| crystal | case | method | result |
|---|---|---|---|
| cubic Y2O3 | tantalum at an interstitial site | r2SCAN | Bader charge of the Ta atom (defect charge +5) 2.89 e; Bader charge of the Ta atom (defect charge +4) 2.54 e; Bader charge of the Ta atom (defect charge +3) 2.07 e; Bader charge of the Ta atom (defect charge +2) 1.54 e; Bader charge of the Ta atom (defect charge +1) 1.22 e; Bader charge of the Ta atom (defect charge 0) 0.92 e |
| 2H-MoSe2 | tantalum atom occupying a molybdenum lattice site | r²SCAN+rVV10 | Bader charge of the Ta atom (defect charge -1) 1.61 e |